Simulation summary

r²SCAN+U run on AgCuPd2F8 in C2/m, No. 12 finished: electric field gradient (EFG) Vzz at silver nuclei = 3.89 ×10²¹ V/m², η of the EFG at Ag = 0.29, electric field gradient (EFG) Vzz at copper nuclei = 26.9 ×10²¹ V/m², η of the EFG at Cu = 0.15, Cu NQCC (absolute value) = 143 MHz, highest nuclear quadrupole resonance frequency of copper = 71.9 MHz
r2SCAN meta-GGA run on Hf4NiRh in I422, No. 97 finished: calculated density = 13.1 g/cc
r²SCAN+rVV10 run on BaZnAs2 in Cmcm finished: average Ba Bader charge = 1.32 e, average Zn Bader charge = 0.42 e, average As Bader charge = -0.87 e
HSE06 hybrid DFT run on Mg3FeO4 in P-1, No. 2 finished: size of the largest magnetic moment inside any iron atomic sphere = 3.46 Bohr magnetons
r2SCAN meta-GGA run on CrCo5Al4 in P4/mmm, No. 123 finished: 3d-projected electron count per Cr site in the occupied bands = 5.1, DOS-weighted average of E − EF over occupied Cr 3d states = -2.07 eV, 3d-projected electron count per Co site in the occupied bands = 8.0, DOS-weighted average of E − EF over occupied Co 3d states = -2.00 eV, 3p-projected electron count per Al site in the occupied bands = 2.4, DOS-weighted average of E − EF over occupied Al 3p states = -4.29 eV
HSE06 hybrid DFT run on GaGeI in Cmcm, No. 63 finished: theoretical minimum vertical gap between the valence and conduction bands = 0.92 eV, theoretical SOC-corrected band gap = 0.86 eV, theoretical direct gap Eg,dir with spin-orbit coupling included = 0.88 eV
r2SCAN meta-GGA run on Tb4MgIr in F-43m, No. 216 finished: DOS(EF) (with SOC) = 0.78 per eV per atom
r²SCAN+rVV10 run on CsLiSrBr4 in P2_1/m, No. 11 finished: electric field gradient (EFG) Vzz at cesium nuclei = -4.83 ×10²¹ V/m², η of the EFG at Cs = 0.55, Cs NQCC (absolute value) = 0.401 MHz, highest nuclear quadrupole resonance frequency of cesium = 0.083 MHz, electric field gradient (EFG) Vzz at lithium nuclei = -0.029 ×10²¹ V/m², η of the EFG at Li = 0.05